{"formula": "YFe", "sg": "Pnma", "xc": "r²SCAN", "volume [Å³/atom]": 22}
{"formula": "Y4NS2", "sg": "R-3m", "xc": "r²SCAN", "volume [Å³/atom]": 21}
{"formula": "In₅Al", "sg": "P4/mmm", "xc": "r²SCAN", "volume [Å³/atom]": 25}
{"formula": "HfZnGaAl", "sg": "Pmmm", "xc": "r²SCAN", "volume [Å³/atom]": 16}
{"formula": "Mg₁₄CuSb", "sg": "P6̄m2", "xc": "r²SCAN", "volume [Å³/atom]": 22}
{"formula": "K₂Zn₃AlF₁₂", "sg": "R3̄m", "xc": "r²SCAN", "volume [Å³/atom]": 14}
{"formula": "RhBiSb", "sg": "P21/c", "xc": "r²SCAN", "volume [Å³/atom]": 24}
{"formula": "RbLi₃Np₂S₆", "sg": "C2/m", "xc": "r2SCAN+rVV10", "volume [Å³/atom]": 24}
{"formula": "Ba₂AgO₃", "sg": "Immm", "xc": "r²SCAN", "volume [Å³/atom]": 18}
{"formula": "NaOsTeO₆", "sg": "P312", "xc": "r²SCAN", "volume [Å³/atom]": 13}
{"formula": "Ba₆IrAg₂", "sg": "P2₁/c", "xc": "r²SCAN", "volume [Å³/atom]": 45}
{"formula": "Sr₂Ag₁₅Zn₂", "sg": "R3̄m", "xc": "r²SCAN", "volume [Å³/atom]": 20}
{"formula": "Ba₆Te₂Se₃S", "sg": "C2/m", "xc": "r2SCAN+rVV10", "volume [Å³/atom]": 38}
{"formula": "RbInGeTe₃", "sg": "Cmcm", "xc": "r2SCAN+rVV10", "volume [Å³/atom]": 34}
{"formula": "La₇Co₂In₂", "sg": "Cmmm", "xc": "r²SCAN", "volume [Å³/atom]": 31}
{"formula": "CsMgScS₃", "sg": "Cmcm", "xc": "r2SCAN+rVV10", "volume [Å³/atom]": 26}